First-principles data

Formula  Space group  System  Theory  Remark  Formation energy [eV]
Ga4Al3N3P4  Cm  neutral Al vacancy (next to 1 N), 42-atom cell, from the pure elements  LDA  doubtful: it includes the strain energy of another functional's geometry  3.59
Si5C  P2/m  neutral Si self-interstitial (Si_i), 24-atom host supercell, C-rich regime  WC  doubtful: it includes the strain energy of another functional's geometry  1.57
Pt6Ca2Si3  P31m  neutral Si-on-Pt antisite (SiPt) (10-fold site), 33-atom supercell, referenced to the pure elements  PBEsol  -  0.34
AuLaO3  P21/m  neutral La-on-Au antisite (LaAu), 30-atom supercell, referenced to the pure elements  r2SCAN+D4  doubtful: it includes the strain energy of another functional's geometry  -6.82
Sn2MoNbS8  Pmm2  neutral Nb-on-Sn antisite (NbSn) (site 2 of 2), 24-atom supercell, referenced to the pure elements  MACE-MPA-0 (machine-learned potential)  doubtful: it includes the strain energy of another functional's geometry  -3.04
La8GeTe4S3  R-3m  neutral Te interstitial, 32-atom cell, from the pure elements  r2SCAN  -  1.12
HgNaCsS2  C2/m  neutral Na self-interstitial (Na_i), 30-atom supercell, referenced to the pure elements  r2SCAN  -  0.77
Al3CuNiPt  P3m1  neutral Al vacancy defect (VAl) (next to 6 Al, 3 Cu, 2 Ni and 3 Pt), 36-atom supercell, referenced to the pure elements  LDA  doubtful: it includes the strain energy of another functional's geometry  1.13
Sc3N2  P-3m1  neutral H interstitial (H_i), 35-atom host supercell, Sc-rich regime  HSE06  doubtful: it includes the strain energy of another functional's geometry  -0.47
RePbF6  R-3  neutral Re self-interstitial (Re_i), 32-atom supercell, referenced to the pure elements  PBEsol  -  3.65
Bi2In5Te  Fmm2  neutral In vacancy defect (VIn) (next to 4 In and 1 Te), 32-atom supercell, referenced to the pure elements  r2SCAN  -  0.33
ordered Sn0.3Ge0.7  Imm2  neutral Ge vacancy defect (VGe) (site 3 of 7), 30-atom host supercell, Sn-rich regime  r2SCAN+SOC  doubtful: it includes the strain energy of another functional's geometry  2.66
NiTiC  P-62m  neutral C vacancy defect (VC) (next to 3 Ni and 6 Ti), 27-atom supercell, referenced to the pure elements  PBEsol  -  2.52
Sn2PbTe3  Immm  neutral Pb-on-Sn antisite (PbSn), 30-atom supercell, referenced to the pure elements  r2SCAN  doubtful: the cells may differ in a second way, such as a distortion that only some of them made, so their differences needn't come from the stated change  -0.60
KPO2F2  Pnma  neutral O interstitial, 24-atom cell, from the pure elements  PBEsol  -  1.69
ZnAgAu2  P4/mmm  neutral Ag-on-Au antisite (AgAu), 32-atom supercell, referenced to the pure elements  r2SCAN  -  0.19